We ran r²SCAN on r²SCAN+rVV10 geometries on an unsupported (100) nanosheet comprising 8 cationic layers of t-Hf0.5Zr0.5O2 (P42/nmc) (orientation referred to a 3.6 Å × 3.6 Å × 5.2 Å cell, cation planes alternately Hf and Zr, 1 surface O replaced 1:1 with NH per 37 Å² on each face) (remark: not checked against measurements) and found that its polymorph energy of the bulk from which the slab was cut, measured from the monoclinic (P21/c) bulk is 113.7 meV per cation.
When an isolated slab with 5 metal-atom layers built from bulk ferroelectric Pca21 HfO2 in the (111) orientation (polar axis c, with 1 × (O²⁻ added on the positive face and O²⁻ taken off on the negative face) per 45 Å² cell) is calculated with one-shot HSE06 on r²SCAN+rVV10 orbitals and geometries (remark: not checked against measurements), the polymorph energy of the bulk from which the slab was cut, measured from the monoclinic (P21/c) bulk is 71.9 meV per cation and the Δ(E_vac − E_VBM) relative to the bare film (bulk VBM, mean of the two faces) is -0.96 eV.